Simulation summary

* amorphous In-Ga-Zn oxide (In:Ga:Zn = 1:1:4), O atom (bonded to 1 In and 3 Zn at 1.96 to 2.16 Å), defect-free, quenched sample 4: HSE06 on r2SCAN geometries (remark: such values missed their lab check; a learned potential made the glass) quadrupole coupling C_Q of ¹⁷O -2.37 MHz
* reaction Ru(acac)* → Ru(CH3C(O)CHC(CH2)O)* + H* on Ru(10-11), acac: acetylacetonate: RPBE//rev-vdW-DF2 (remark: close to its periodic image, so may depend on the cell's size; the barrier may be too low, as DFT didn't follow the whole path) activation barrier from the adsorbed reactant 0.51 eV
* AlCl2 on Ni(111): rev-vdW-DF2 (remark: some starts fell apart, so it may be short-lived) net Bader charge on the adsorbate 0.55 e, work function change on adsorption (one adsorbate per 0.85 nm²) 0.41 eV, highest harmonic wavenumber of the adsorbate 537 cm-1
* ordered Hf0.5Zr0.5O2 (Cmmm), N interstitial (N_i): r2SCAN (remark: the spin is unsure; a lower state may be missing) local moment on the N atom (charge +2, in its PAW sphere) 0.48 μB, local moment on the N atom (charge +1, in its PAW sphere) 0.85 μB, local moment on the N atom (charge 0, in its PAW sphere) 0.47 μB
* amorphous In-Ga-Zn oxide (In:Ga:Zn = 4:2:3), O atom (bonded to 2 In and 1 Ga at 1.87 to 2.16 Å), defect-free, quenched sample 6: LAK on r2SCAN geometries (remark: such values missed their lab check; a learned potential made the glass) quadrupole coupling C_Q of ¹⁷O 4.26 MHz
* short-circuited TaN(111)/wz-Al0.67Sc0.33N(0001)/TaN(111) heterostructure with each electrode terminated by its Ta plane, 8 cation planes thick, ordered alloy with zigzag chains of the rarer cation, rock-salt TaN strained to fit the film, abrupt single-domain model: r2SCAN+rVV10 (remark: not checked against measurements; the electrode is strained by up to 5.4%; a band edge is near the Fermi level in r2SCAN+rVV10, so carriers may spill into the film) out-of-plane polarization in the film's middle as a share of the bulk's 95 %
* SiBr3Cl(ads) → SiBr3(ads) + Cl(ads) on TiSi(210) (Si termination, b < c < a setting): harmonic transition-state theory on r2SCAN+rVV10//rev-vdW-DF2 (remark: the same calculation in rev-vdW-DF2 missed its lab check on barriers; the path may rise further; only an estimate, as no saddle converged) log10 of the forward rate constant in s⁻¹ (200 °C) 9.8, log10 of the forward rate constant in s⁻¹ (300 °C) 10.2, log10 of the forward rate constant in s⁻¹ (400 °C) 10.5, log10 of the backward rate constant in s⁻¹ (300 °C, per site at unit coverages) -6.0, log10 of the reaction probability per collision from the gas (300 °C) -0.7
* RhAl (Pm-3m), (210) surface plane, outer planes as cut: Rh/Al/Rh/Al at depths of 0.0/0.7/1.3/2.0 Å: rev-vdW-DF2 (remark: not checked against measurements) surface energy (at mid-range chemical potentials) 2.57 J/m2, surface energy (Al-poor limit) 2.20 J/m2, surface energy (Al-rich limit) 2.95 J/m2
* a-InGaZnO (In:Ga:Zn = 1:3:6), Ga atom (bonded to 5 O at 1.82 to 2.06 Å), defect-free, quenched sample 4: r2SCAN with semicore states (remark: such values missed their lab check; a learned potential made the glass) quadrupole coupling C_Q of ⁷¹Ga -11.9 MHz
* tetragonal rutile SnO2, Ga replacing Sn (Ga_Sn), charge 0, spin 1/2, about C2v symmetry, nucleus: Sn with 6 O at 2.05 to 2.09 Å, 4.75 Å from the atom with the most spin: DD-PBE0 on HSE06 geometries net spin on the atom (in its Voronoi cell) -0.001 electrons
* gas-phase dissociative ionization e⁻ + HfMeF3 → HfF3⁺ + CH3 + 2 e⁻: PBE0-D3(BJ)//ωB97X-D3(BJ) (remark: not checked against measurements) thermochemical threshold energy at 0 K 11.42 eV
* the aqueous cleavage of the Si-O bond of Si(OSiH3)2(OCH3)-OSiH3 (a cluster model of SiO2) by F⁻, 3 further explicit waters, etchant at 1 mol/L, associative path: ωB97M-V/SMD//B3LYP-D4 (remark: this method missed its lab check) electronic energy of the reactant complex relative to the separated reactants -33.7 kJ/mol, electronic energy of the first transition state relative to the separated reactants (Si-F forms) -44.5 kJ/mol, electronic energy of the intermediate relative to the separated reactants (adduct) -59.8 kJ/mol, electronic energy of the second transition state relative to the separated reactants (Si-O breaks) -2.6 kJ/mol, electronic energy of the product complex relative to the separated reactants -57.9 kJ/mol
* the gas-phase dissociative electron attachment e⁻ + IrCp(C2H4) → IrCp⁻ + C2H4: B2GP-PLYP-D3(BJ)//ωB97X-D3(BJ) (remark: not checked against measurements) thermochemical threshold energy at 0 K 1.99 eV
* sapphire (Al2O3), C–O defect pair (C_Al–O_i), in its lowest form at each charge: HSE06 (remark: not checked against measurements) lowest principal value of the elastic dipole (positive if it expands the crystal) (charge -3, Fermi level at the valence band top) 22.7 eV, middle principal value of the elastic dipole (positive if it expands the crystal) (charge -3, Fermi level at the valence band top) 39.6 eV, highest principal value of the elastic dipole (positive if it expands the crystal) (charge -3, Fermi level at the valence band top) 50.3 eV
* cyclopentadiene adsorbed on Al/Ir-terminated IrAl(110): rev-vdW-DF2 (remark: this method missed its lab check) adsorption energy (negative if bound) -2.08 eV, formation energy (against CH4(g) and H2(g)) 3.92 eV
* Si-doped, O-deficient polar orthorhombic Pca2_1 ZrO2 with Si on 3.12% of cation sites and uncompensated vacancies on 1.56% of O sites, stress-free, one quasi-random Zr31SiO63 cell, uniform polarization reversal with the polar and spacer layers swapping roles: r2SCAN+rVV10 (remark: this method missed its lab check; real films switch at far lower fields) intrinsic coercive field from the path's steepest slope (forward) 9.6 MV/cm, intrinsic coercive field from the path's steepest slope (backward) 5.6 MV/cm